Computed values

According to rev-vdW-DF2, the band of the Si-H stretch of SiH bonded to three Si (one mode per cell) at the reacting site after the step SiH2Cl2(g) → SiH2Cl* + Cl* (at two neighbouring top atoms (bare Si and bare Si)) on otherwise hydrogen-terminated Si(111) surface (1.2 nm² surface cell) (remark: the product may have lower forms) has a harmonic frequency of 2103 cm⁻¹. At the rev-vdW-DF2 level, the band of the O-H stretch of OH bonded to Si (one mode per cell) at the reacting site before the step O-MoOCl3* + H → O-MoOCl2* + HCl (earlier: MoOCl4 binds at O-H and loses Cl as HCl) on α-cristobalite SiO2(101) with 4.9 single silanols per nm² (1.6 nm² cell) (remark: such values missed their lab check in r2SCAN+rVV10) shows a harmonic frequency of 3677 cm⁻¹. According to GGA-PBEsol, the band of the rock of CH3 bonded to C (the 2nd highest in wavenumber of 3 such; 2 modes per cell) at the reacting site before the step O-SiH2(NHtBu)* + H2O → O-SiH2(OH)* + tBuNH2 (earlier: SiH2(NHtBu)2 binds at O-H and loses NHtBu as tBuNH2) on amorphous InGaZnO4 slab bearing 6.9 OH per square nanometer of surface (1.2 nm² surface cell) (remark: such values missed their lab check in r2SCAN+rVV10; one small patch, and a learned potential made the glass) has an intensity-weighted band centre (harmonic) of 1014 cm⁻¹. At the rev-vdW-DF2 level, the band of the Ru-C stretch of CH2 bonded to C and Ru (mixed with the skeletal bend at C bonded to three C and Ru; the lower in wavenumber of 2 such; one mode per cell) at the reacting site after the step Ru(dmbd)(CO)3 → Ru(dmbd)(CO)2* + CO* (dmbd = 2,3-dimethylbutadiene) on pristine Al(111) slab (1.1 nm² surface cell) (remark: such values missed their lab check in r2SCAN+rVV10; the product may have lower forms) shows a harmonic frequency of 313 cm⁻¹. At the HSE06 at r2SCAN's lattice level, the vacancy-N pair (VO–NO) in ZnO (charge +2, Cs symmetry, local vibrational mode: the only one) (remark: its lab check passed, but had no case like this) shows a harmonic vibrational frequency of 662 cm⁻¹. At the rev-vdW-DF2 level, the band of the Hf-O stretch of O bonded to three Hf and Mo (mixed with the Hf-O stretch of O bonded to Hf and Mo; Mo-O stretch of O bonded to three Hf and Mo; one mode per cell) at the reacting site before the step O-H* + O-MoO2Cl* → (O)2MoO2* + HCl (earlier: MoO2Cl2 binds at O-H and loses Cl as HCl) on hydroxylated monoclinic HfO2(-111), with 2.3 terminal OH and 2.3 bridging OH per nm² (1.3 nm² cell) (remark: such values missed their lab check in r2SCAN+rVV10; other bonds also changed, which the equation doesn't show; less sure, as it couples to atoms that were held) shows a harmonic frequency of 522 cm⁻¹. At the GGA-PBEsol level, the band of the Ga-C stretch of CH3 bonded to Ga and Mo (one mode per cell) at the reacting site after the step GaMe3 → GaMe2* + Me* on pristine Mo(110) slab (1.1 nm² surface cell) (remark: such values missed their lab check in r2SCAN+rVV10; the product may have lower forms) shows a harmonic frequency of 437 cm⁻¹. According to rev-vdW-DF2, the band of the wag of NH2 bonded to Al (the lower in wavenumber of 2 such; 2 modes per cell) at the reacting site before the step N-H* + N-Hf(NH2)3* → (N)2Hf(NH2)2* + NH3 (earlier: HfCl4 binds at N-H and loses Cl as HCl, then NH3 replaces the grafted group's Cl with NH2, releasing HCl (three times)) on AlN(10-10) passivated with one NH2 group on every outermost Al and one H atom on every outermost N (0.9 nm² surface cell) has an intensity-weighted band centre (harmonic) of 625 cm⁻¹. According to rev-vdW-DF2, the band of the umbrella of CH3 bonded to Pt (the higher in wavenumber of 2 such; one mode per cell) at the reacting site after the step Pt(MeCp)Me3 → C9H15Pt* + H* (Pt(MeCp)Me3 dissociates at a C-H bond of the ring's methyl) on pristine Ir(111) slab (1.0 nm² surface cell) (remark: such values missed their lab check in r2SCAN+rVV10; the product may have lower forms) has a harmonic frequency of 1239 cm⁻¹. At the r²SCAN level, the H-vacancy pair (H_i–V_O) in anatase (TiO2) (charge +1, C2v symmetry, local vibrational mode: the 2nd highest of 2) (remark: the H fills the vacancy) shows a harmonic vibrational frequency of 1050 cm⁻¹ and an ω_harm (72-site cell, 1 k-point) of 1053 cm⁻¹. According to r²SCAN, N on O's site next to a vacancy of La in hexagonal La2O3 (P-3m1) (charge +4, at a 4-fold site of O, C1 symmetry, local vibrational mode: the 6th highest of 6, mostly of atoms other than the defect's N) (remark: its lab check passed, but had no case like this) has a harmonic vibrational frequency of 712 cm⁻¹ and a ν̃_harm (¹⁴N → ¹⁵N at the defect's N) of 710 cm⁻¹. According to r²SCAN, the F-P pair (F_i–P_N) in GaN (charge +1, Cs symmetry, local vibrational mode: the 3rd highest of 4, an asymmetric Ga-P-Ga stretch, in a phonon gap) (remark: its lab check passed, but had no case like this) has a harmonic vibrational frequency of 473 cm⁻¹. At the r²SCAN level, the O-Al pair (O_i–Al_Si) in 4H-SiC (4H polytype, charge +1, Cs symmetry, local vibrational mode: the 2nd highest of 4, mostly of atoms other than the defect's O and Al) (remark: may lie within the host's longitudinal optical band) shows a harmonic vibrational frequency of 986 cm⁻¹. At the HSE06 at r2SCAN's lattice level, the S-N pair (SP–NP) in InP (charge +1, Cs symmetry, local vibrational mode: the 3rd highest of 3) shows an ω_harm (64-site cell, 1 k-point) of 429 cm⁻¹. At the HSE06 at r2SCAN's lattice level, C on O's site next to Ga on Hf's site in HfZrO4 (Pc) (polar orthorhombic phase, Hf and Zr in alternate (001) planes, charge +1, at a 4-fold site of O, C1 symmetry, local vibrational mode: the 2nd highest of 2, an asymmetric O-C-Zr stretch) (remark: its lab check passed, but had no case like this; may lie within the host's longitudinal optical band) shows a harmonic vibrational frequency of 841 cm⁻¹. At the r²SCAN level, a vacancy of Cu next to interstitial H in Cu2O (Pn-3m) (charge 0, C3v symmetry, local vibrational mode: the 2nd highest of 5, a bend or wag of H across its bond to O, 2-fold degenerate) (remark: may depend on the cell's size and k-points) shows a harmonic vibrational frequency of 1153 cm⁻¹ and an ω_harm (defect H → D) of 837 cm⁻¹.